Crystal & Space group & Functional & Bi–Te nearest-neighbor distance [Å] & In–Te nearest-neighbor distance [Å] \\
\hline
BiInTe2 & R-3m & r2SCAN+rVV10 & 3.17 & 3.23 \\